According to r²SCAN, Ni3CuGa6(01-12) surface [P3m1, #156] (non-spin-polarized) has a specific surface energy of 1.25 J/m².

According to r²SCAN, Y5IrSn3 [P63/mcm, #193] (remark: the magnetic order is undecided) has a largest atomic magnetic moment of 0.09 μ_B, a saturation magnetic polarisation J_s of 0.00 T and a magnitude of the spin polarization at the Fermi level of 9 %.

At the r2SCAN+rVV10 level, PbSbTeSeI(100) surface [Pnma, #62] shows a specific surface energy of 0.19 J/m².

At the r2SCAN+D4 level, ordered WTe0.25S1.75 [R3m, #160] shows a rigidity modulus of 35 GPa and an E of 85 GPa.

According to r²SCAN, Y4RhSe3 [Cmcm, #63] has a rigidity modulus of 32 GPa and an E of 82 GPa.

At the r2SCAN+rVV10 level, Rb5H4 [P-3m1, #164] shows a density of 2.54 g/cm^3, a cohesion energy of 1.70 eV atom⁻¹ and an electronic DOS g(E_F) of 0.094 per eV per atom.

According to HSE, BiSbF7 [P1, #1] has a formation enthalpy of -2.39 eV atom⁻¹.

At the r²SCAN level, MnFe3GeTe2 [P63/mmc] shows a bulk modulus K of 71 GPa.

According to r2SCAN+rVV10, Ba3SrZrW3O6N6 [Cc, #9] has a bulk modulus K of 134 GPa.

According to time-dependent r2SCAN, MnTiO4 [P21/c, #14] has a main EELS peak energy (TDDFT) of 27.7 eV.

According to r²SCAN, RbAsN2 [Cmce, #64] has a net magnetization of 0.00 μB/atom.

At the r²SCAN level, ordered ReSe1.5S0.5 [P-1, #2] shows a calculated VBM–CBM gap of 1.39 eV.

At the r²SCAN level, TiTc2Si(111) surface [Fm-3m, #225] shows a specific surface energy of 2.57 J/m².

According to the study of adsorption in HSE06+D4 (starting from r2SCAN's structures), MgHf6N3S6(0001) surface [P-31m, #162] has an E_ads(O) from HSE06+D4 of 1.54 eV.

According to r2SCAN, with the LDA for the positron, calcite-type vanadium borate (vacancy: V) has a positron bulk lifetime τ_b of 136 ps and a positron weight inside a 2 Å radius of the vanadium vacancy centre of 79 %.

According to r²SCAN, Ti3Au2C2(0001) surface [R-3m, #166] (remark: on the second side of (0001), O next to Au, H to Au and Ti) has an E_FS(H2O dissociation, adjacent fragments, r²SCAN) of 1.02 eV.

According to r2SCAN+rVV10, LiGdHg7Cd7Te8Se8 [P1] has a mean atomic volume of 31.5 Å³/atom.

At the r²SCAN level, Al3NbO4(PO4)2 [P-1, #2] shows a mean atomic volume of 11.3 Å³/atom.

According to HSE, GeAs2Se4 [P42/m, #84] has a calculated minimum vertical gap between the valence and conduction bands of 2.51 eV and a calculated SOC-corrected band gap of 2.27 eV.

According to r²SCAN, Cs2SrSiO4 [Pca21] has a net magnetization of 0.00 μB/atom.

According to r²SCAN, LaTa2Ru3 [R3m, #160] has a formation enthalpy of -0.07 eV atom⁻¹.

At the r²SCAN level, MnAl2B [Cmcm] shows a mean atomic volume of 11.8 Å³/atom.

At the r2SCAN+U level, chromium ferrite [Imma, #74] shows a formation enthalpy of -1.90 eV atom⁻¹.

At the r2SCAN+U level, Mg4Fe7Cr(SO4)8F8 [P-1, #2] shows a net magnetization of 0.00 μB/atom.